First-principles data

Task: estimate the GGA-PBEsol result for Oᵢ in zinc-blende GaP (space group F4̄3m) (defect charge of -2).
Answer: on-site force constant of O (in any direction) 9.9 eV/Å²

Q: What does HSE give for O on C's site in C (space group Fd-3m) (charge +1, 1 unpaired electron) (remark: from a small supercell, whose images affect the defect strongly)?
A: The on-site force constant of O (softest direction) is 23.8 eV/Å², the on-site force constant of O (intermediate direction) is 30.1 eV/Å² and the on-site force constant of O (stiffest direction) is 30.1 eV/Å².

Q: What does r²SCAN give for O on Ge's site in diamond-cubic Ge (space group Fd-3m) (charge -1, 1 unpaired electron, O relaxed off the site, like an interstitial beside a vacancy) (remark: rough, as an atom is too loosely held to be harmonic)?
A: The on-site force constant of O (softest direction) is 0.5 eV/Å², the on-site force constant of O (intermediate direction) is 3.8 eV/Å² and the on-site force constant of O (stiffest direction) is 26.1 eV/Å².